Simulation summary

With r²SCAN, we obtain for the complex formed by oxygen incorporated on the phosphorus sublattice and interstitial hydrogen in ZB indium(III) phosphide (charge +2, Cs symmetry, local vibrational mode: the 5th highest of 5, in a phonon gap) (remark: the structure may be metastable in r2SCAN) a fraction of the mode's kinetic energy localized on the defect's O atom of 0.59, a fraction of the mode's kinetic energy localized on the defect's H atom of 0.07, a proportion of the vibrational mode's kinetic energy carried by an In neighbour 2.29 Å away from the O of the defect (greater share of 2 such neighbours) of 0.05, a kinetic energy distribution (KED) fraction for the more weakly contributing of 2 In atoms located 2.29 Å from the defect O of 0.05 and a displacement angle θ relative to ⟨111⟩ (defect O) of 5 degrees.
Calculations on the complex formed by magnesium incorporated on the silicon sublattice and titanium incorporated on the silicon sublattice in 4H-silicon carbide in P6₃mc (4H polytype, charge -2, C1 symmetry, local vibrational mode: the 4th highest of 5, mostly of atoms other than the defect's Mg, in a phonon gap) with r²SCAN yield a fraction of the mode's kinetic energy on a C atom 2.08 Å from the defect's Mg atom of 0.29, a fraction of the mode's kinetic energy on a C atom 2.09 Å from the defect's Mg atom of 0.16, a modal KE fraction (nearby C, higher value of 2) of 0.07, a fraction of the mode's kinetic energy on a nearby C atom (smaller contribution of 2 such atoms) of 0.06, a fraction of the mode's kinetic energy localized on the defect's Mg atom of 0.06 and a fraction of the mode's kinetic energy on a C atom 2.07 Å from the defect's Mg atom of 0.04.
With r²SCAN, we obtain for the complex formed by gallium incorporated on the aluminum sublattice and interstitial hydrogen in θ-aluminum oxide (charge +1, C1 symmetry, local vibrational mode: the 3rd highest of 3, a bend or wag of H across its bonds to O and O) a fraction of the mode's kinetic energy localized on the defect's H atom of 0.95 and a modal KE fraction (O neighbour, 1.09 Å from defect H) of 0.02.
Calculations on the complex formed by a phosphorus substitutional and a phosphorus substitutional in alpha-germanium (at the measured lattice, charge 0, D3d symmetry, local vibrational mode: the highest of 2, shared by the defect's P and P, 2-fold degenerate) with r²SCAN (remark: the cell may be too small; may depend on the cell's size and k-points) yield a KE(P)/KE(mode) for one of the defect's two P atoms of 0.41, a mode kinetic energy fraction on the second of the defect's two P atoms of 0.35, a mode KE fraction on one Ge at 2.35 Å from defect P (max. of 6 values) of 0.04, a mode KE fraction on one Ge at 2.35 Å from defect P (2nd highest of 6 values) of 0.04, a squared amplitude of the normalised mass-weighted eigenvector on a Ge atom 2.35 Å from the defect P, 3rd largest of 6 such values of 0.04 and a kinetic energy fraction of the mode localized on the 4th largest contributor of the 6 Ge neighbors at 2.35 Å from the defect P of 0.03.
With r²SCAN, we obtain for Si on In's site next to Ti on In's site in bixbyite In2O3 in Ia-3 (charge +2, C1 symmetry, local vibrational mode: the highest of 5 found about its light atoms, mainly a stretch of O-Si) a modal KE fraction (O neighbour, 1.68 Å from defect Si) of 0.58, a fraction of the mode's kinetic energy localized on the defect's Si atom of 0.30, a modal KE fraction (O neighbour, 1.69 Å from defect Si) of 0.06 and a displacement angle θ relative to ⟨111⟩ (defect Si) of 20 degrees.
With r²SCAN, we obtain for the complex formed by hafnium incorporated on the germanium sublattice and phosphorus incorporated on the germanium sublattice in alpha-quartz germania (charge +1, C1 symmetry, local vibrational mode: the 4th highest of 9, mostly of atoms other than the defect's P) (remark: may lie within the host's longitudinal optical band) a proportion of the vibrational mode's kinetic energy carried by an O neighbour 1.55 Å away from the P of the defect (greater share of 2 such neighbours) of 0.55, a kinetic energy distribution (KED) fraction for the more weakly contributing of 2 O atoms located 1.55 Å from the defect P of 0.18, a fraction of the mode's kinetic energy localized on the defect's P atom of 0.09, a modal KE fraction (O neighbour, 1.53 Å from defect P) of 0.07 and a modal KE fraction (O neighbour, 1.52 Å from defect P) of 0.05.
With r²SCAN, we obtain for the complex formed by aluminum incorporated on the gallium sublattice and beryllium incorporated on the gallium sublattice in wurtzite gallium(III) nitride in P6₃mc (charge 0, Cs symmetry, local vibrational mode: the 4th highest of 8, in a phonon gap) a proportion of the vibrational mode's kinetic energy carried by an N neighbour 1.72 Å away from the Be of the defect (greater share of 2 such neighbours) of 0.27, a fraction of the mode's kinetic energy localized on the defect's Be atom of 0.23, a modal KE fraction (N neighbour, 1.73 Å from defect Be) of 0.17, a kinetic energy distribution (KED) fraction for the more weakly contributing of 2 N atoms located 1.72 Å from the defect Be of 0.07, a modal KE fraction (N neighbour, 1.88 Å from defect Al) of 0.03 and a polar angle θ of the displacement relative to c (defect Be) of 80 degrees.
Calculations on the complex formed by an arsenic-on-gallium antisite defect and boron incorporated on the gallium sublattice in cubic gallium(III) arsenide (charge +1, Cs symmetry, local vibrational mode: the 3rd highest of 3) with r²SCAN yield a fraction of the mode's kinetic energy localized on the defect's B atom of 0.93, a modal KE fraction (As neighbour, 2.16 Å from defect B) of 0.03, a modal KE fraction (As neighbour, 2.15 Å from defect B) of 0.02 and a displacement angle θ relative to ⟨110⟩ (defect B) of 3 degrees.
With r²SCAN, we obtain for the complex formed by lithium incorporated on the gallium sublattice and silicon incorporated on the gallium sublattice in β-gallium(III) oxide in C2/m (charge -1, at a 4-fold site of Ga and a 6-fold site of Ga, C1 symmetry, local vibrational mode: the 3rd highest of 4, mainly a stretch of O-Si) a modal KE fraction (O neighbour, 1.65 Å from defect Si) of 0.53, a fraction of the mode's kinetic energy localized on the defect's Si atom of 0.27 and a modal KE fraction (O neighbour, 1.61 Å from defect Si) of 0.06.
Calculations on the complex formed by rhenium incorporated on the tungsten sublattice and interstitial hydrogen in 2H-tungsten diselenide in P6₃/mmc (2H polytype, at the measured lattice, charge +1, C2v symmetry, local vibrational mode: the 3rd highest of 3) with r²SCAN yield a fraction of the mode's kinetic energy localized on the defect's H atom of 0.99 and a polar angle θ of the displacement relative to c (defect H) of 0 degrees.
Calculations on the complex formed by oxygen incorporated on the nitrogen sublattice and silicon incorporated on the aluminum sublattice in 2H-aluminum nitride (charge 0, Cs symmetry, local vibrational mode: the 2nd highest of 2, mostly of atoms other than the defect's O and Si, in a phonon gap) with r²SCAN yield a modal KE fraction (N neighbour, 1.83 Å from defect Si) of 0.32, a modal KE fraction (nearby N, higher value of 2) of 0.09, a fraction of the mode's kinetic energy localized on the defect's Si atom of 0.08, a fraction of the mode's kinetic energy on a nearby N atom (smaller contribution of 2 such atoms) of 0.07, a modal KE fraction (N neighbour, 1.87 Å from defect Si) of 0.06 and a modal KE fraction (N neighbour, 1.86 Å from defect Si) of 0.04.
With r²SCAN, we obtain for the complex formed by aluminum incorporated on the lanthanum sublattice and interstitial hydrogen in hexagonal lanthana in P3̄m1 (charge -1, Cs symmetry, local vibrational mode: the highest of 7) a fraction of the mode's kinetic energy localized on the defect's H atom of 0.97 and a polar angle θ of the displacement relative to c (defect H) of 90 degrees.
With r²SCAN, we obtain for the complex formed by silicon incorporated on the yttrium sublattice and zirconium incorporated on the yttrium sublattice in C-type yttria (charge 0, C1 symmetry, local vibrational mode: the highest of 3) a fraction of the mode's kinetic energy localized on the defect's Si atom of 0.40, a modal KE fraction (O neighbour, 1.70 Å from defect Si) of 0.34, a modal KE fraction (O neighbour, 1.71 Å from defect Si) of 0.15 and a displacement angle θ relative to ⟨110⟩ (defect Si) of 11 degrees.
Calculations on Si on Zn's site next to Sn on Zn's site in wurtzite ZnO in P63mc (charge +2, Cs symmetry, local vibrational mode: the highest of 6, mainly a stretch of O-Si) with r²SCAN yield a modal KE fraction (O neighbour, 1.62 Å from defect Si) of 0.61, a fraction of the mode's kinetic energy localized on the defect's Si atom of 0.37 and a polar angle θ of the displacement relative to c (defect Si) of 21 degrees.
Calculations on phosphorus incorporated on the silicon sublattice in zircon-type ZrSiO₄ (charge +1, D2d symmetry, local vibrational mode: the only one) with r²SCAN (remark: may lie within the host's longitudinal optical band) yield a fraction of the mode's kinetic energy localized on the defect's P atom of 0.30, a kinetic energy distribution (KED) fraction for the most strongly contributing of 4 O atoms located 1.54 Å from the defect P of 0.11, a proportion of the vibrational mode's kinetic energy carried by an O neighbour 1.54 Å away from the P of the defect (2nd greatest share of 4 such neighbours) of 0.11, a fraction of the mode's kinetic energy on an O atom 1.54 Å from the defect's P (3rd largest fraction among 4 such atoms) of 0.11, a mode kinetic energy fraction on the 4th largest contributor of the 4 O neighbours 1.54 Å from the defect's P of 0.11 and a polar angle θ of the displacement relative to c (defect P) of 0 degrees.
Calculations on Si on Sb's site next to Te on Sb's site in zinc-blende GaSb in F-43m (charge 0, Cs symmetry, local vibrational mode: the 3rd highest of 3) with r²SCAN yield a fraction of the mode's kinetic energy localized on the defect's Si atom of 0.79, a fraction of the mode's kinetic energy on a Ga atom 2.44 Å from the defect's Si atom of 0.14, a fraction of the mode's kinetic energy on a Ga atom 2.42 Å from the defect's Si atom of 0.06 and a displacement angle θ relative to ⟨110⟩ (defect Si) of 16 degrees.